{"compound": "rhombohedral ordered Cd0.4Zn0.6Te", "space_group": "R3m", "system": "Se-on-Te substitution (Se(Te)) (site 4 of 5), 1 in every 20 substituted", "method": "DFT-PBEsol", "substitution energy [eV]": -0.3}
{"compound": "orthorhombic ordered ZnS0.5Se0.5", "space_group": "Pmm2", "system": "P-on-S substitution (P(S)) (site 1 of 3), 1 in every 6 substituted", "method": "DFT (LDA)", "remark": "doubtful: it includes the strain energy of another functional's geometry", "substitution energy [eV]": 2.6}
{"compound": "Cu₂ZnSiSe₄", "space_group": "Pmn2₁, orthorhombic", "system": "B replacing Zn, 1 in 4", "method": "r²SCAN+D3(BJ)-ATM", "remark": "doubtful: it includes the strain energy of another functional's geometry", "substitution energy [eV]": 3.5}
{"compound": "hexagonal Al6Ag4Ca", "space_group": "P-6m2", "system": "Cd-on-Ag substitution (Cd(Ag)) (9-fold site), 1 in every 12 substituted", "method": "SCAN", "remark": "doubtful: it includes the strain energy of another functional's geometry", "substitution energy [eV]": 1.1}
{"compound": "monoclinic Hf2SrN3", "space_group": "C2/m", "system": "Cl-on-N substitution (Cl(N)) (4-fold site), 1 in every 15 substituted", "method": "DFT-PBEsol", "substitution energy [eV]": 2.9}
{"compound": "monoclinic ordered GaP0.375As0.5Sb0.125", "space_group": "Pm", "system": "Se-on-As substitution (Se(As)) (site 2 of 4), 1 in every 8 substituted", "method": "DFT-PBEsol", "remark": "doubtful", "substitution energy [eV]": 0.2}
{"compound": "monoclinic ordered Ga0.75Al0.25As0.5Sb0.5", "space_group": "Pm", "system": "Pb-on-Ga substitution (Pb(Ga)) (site 3 of 3), 1 in every 12 substituted", "method": "PET-OMAD-S (machine-learned potential)", "substitution energy [eV]": 1.2}
{"compound": "rhombohedral InAgSe2", "space_group": "R-3m", "system": "Ni-on-Ag substitution (Ni(Ag)), 1 in every 7 substituted", "method": "SCAN+rVV10", "remark": "doubtful: it includes the strain energy of another functional's geometry", "substitution energy [eV]": 0.0}
{"compound": "monoclinic ZnSnCdO3", "space_group": "P2_1/m", "system": "Ga-on-Zn substitution (Ga(Zn)), 1 in every 4 substituted", "method": "DFT (LDA)", "remark": "doubtful: it includes the strain energy of another functional's geometry", "substitution energy [eV]": -0.5}
{"compound": "tetragonal AlScGe", "space_group": "P4/nmm", "system": "Ta-on-Sc substitution (Ta(Sc)), 1 in every 8 substituted", "method": "DFT (LDA)", "remark": "doubtful: it includes the strain energy of another functional's geometry", "substitution energy [eV]": 1.2}
{"compound": "orthorhombic NiP2", "space_group": "Pnnm", "system": "Pt-on-Ni substitution (Pt(Ni)), 1 in every 8 substituted", "method": "AM05", "remark": "doubtful: it includes the strain energy of another functional's geometry", "substitution energy [eV]": -0.5}
{"compound": "HfTiGe", "space_group": "P4/nmm", "system": "Zr substituting for Hf, 1 in 8", "method": "MACE-MPA-0 (machine-learned potential)", "substitution energy [eV]": -0.2}
{"compound": "orthorhombic Bi2OS2", "space_group": "Ibam", "system": "Sb-on-Bi substitution (Sb(Bi)), 1 in every 12 substituted", "method": "DFT (r2SCAN)", "substitution energy [eV]": 0.1}
{"compound": "Ca2IrNi4Sb3", "space_group": "C222", "system": "Fe substituting for Ni (site 3 of 3), 1 in 12", "method": "vdW-DF-cx", "remark": "doubtful: it includes the strain energy of another functional's geometry", "substitution energy [eV]": 0.3}
{"compound": "hexagonal Al4Ag6Y", "space_group": "P-6m2", "system": "Cd-on-Ag substitution (Cd(Ag)) (11-fold site), 1 in every 18 substituted", "method": "PET-OMAD-S (machine-learned potential)", "substitution energy [eV]": 0.3}
{"compound": "tetragonal Nb4O5", "space_group": "P4_2/nmc", "system": "Cu-on-Nb substitution (Cu(Nb)), 1 in every 16 substituted", "method": "r²SCAN+SOC", "remark": "doubtful: it includes the strain energy of another functional's geometry", "substitution energy [eV]": 3.5}
{"compound": "trigonal InAgSr", "space_group": "P31m", "system": "Li-on-Ag substitution (Li(Ag)) (next to 3 In and 6 Sr), 1 in every 9 substituted", "method": "SevenNet-l3i5 (machine-learned potential)", "substitution energy [eV]": 0.3}
{"compound": "orthorhombic Ga2InPd8", "space_group": "Immm", "system": "Zn-on-Pd substitution (Zn(Pd)) (next to 2 Ga, 2 In and 7 Pd), 1 in every 24 substituted", "method": "DFT-PBEsol", "substitution energy [eV]": -0.4}
{"compound": "rhombohedral Al5Mo", "space_group": "R-3c", "system": "Au-on-Mo substitution (Au(Mo)), 1 in every 8 substituted", "method": "DFT (r2SCAN)", "substitution energy [eV]": 2.2}
{"compound": "cubic InPd3", "space_group": "Pm-3m", "system": "Mo-on-In substitution (Mo(In)), 1 in every 8 substituted", "method": "DFT (r2SCAN)", "substitution energy [eV]": 0.9}
{"compound": "tetragonal Al4CuNi2Pt", "space_group": "P4mm", "system": "Ge-on-Al substitution (Ge(Al)) (next to 6 Al and 8 Ni), 1 in every 16 substituted", "method": "PET-MAD-S 1.6 (machine-learned potential)", "substitution energy [eV]": 1.4}
{"compound": "orthorhombic W3VN4", "space_group": "Pmm2", "system": "Bi-on-W substitution (Bi(W)) (site 1 of 3), 1 in every 12 substituted", "method": "SevenNet-0 (machine-learned potential)", "substitution energy [eV]": 3.9}
{"compound": "tetragonal Ni4Ir3", "space_group": "I4/mmm", "system": "Rh-on-Ir substitution (Rh(Ir)) (next to 8 Ir and 4 Ni), 1 in every 15 substituted", "method": "hybrid DFT (HSE06)", "substitution energy [eV]": 0.0}
{"compound": "monoclinic ordered Ta0.8Nb0.2N", "space_group": "Cm", "system": "Hf-on-Ta substitution (Hf(Ta)) (site 3 of 4), 1 in every 12 substituted", "method": "PET-OMAD-S (machine-learned potential)", "substitution energy [eV]": -0.6}
{"compound": "tetragonal InNbTa", "space_group": "I4mm", "system": "Ga-on-In substitution (Ga(In)), 1 in every 9 substituted", "method": "PET-MAD-S 1.6 (machine-learned potential)", "substitution energy [eV]": -0.4}
{"compound": "monoclinic ordered Si0.5Sn0.5", "space_group": "Cm", "system": "Bi-on-Sn substitution (Bi(Sn)) (site 5 of 5), 1 in every 15 substituted", "method": "PET-OMat-S (machine-learned potential)", "substitution energy [eV]": 0.8}
{"compound": "tetragonal Sn3PdSr", "space_group": "I4mm", "system": "Zr-on-Sr substitution (Zr(Sr)), 1 in every 5 substituted", "method": "DFT-PBEsol", "substitution energy [eV]": 2.7}
{"compound": "ZrNi4P2", "space_group": "P42/mnm", "system": "Hf substituting for Zr, 1 in 4", "method": "DFT (r2SCAN)", "substitution energy [eV]": 0.3}
{"compound": "triclinic Ag2Ba2Se3", "space_group": "P-1", "system": "Cd-on-Ag substitution (Cd(Ag)) (site 2 of 2), 1 in every 8 substituted", "method": "DFT (r2SCAN)", "substitution energy [eV]": 0.6}
{"compound": "rhombohedral In2Ni3Se2", "space_group": "R-3m", "system": "S-on-Se substitution (S(Se)), 1 in every 8 substituted", "method": "vdW-DF-C09", "remark": "doubtful: it includes the strain energy of another functional's geometry", "substitution energy [eV]": -0.8}
{"compound": "Ga3Al5N4P4", "space_group": "Pm", "system": "Ge substituting for Ga (next to 3 N and 1 P), 1 in 6", "method": "r²SCAN+SOC", "substitution energy [eV]": 1.4}
{"compound": "SnS2", "space_group": "R-3m", "system": "Sc substituting for Sn (site 2 of 2), 1 in 12", "method": "DFT (LDA)", "remark": "doubtful: it includes the strain energy of another functional's geometry", "substitution energy [eV]": -2.6}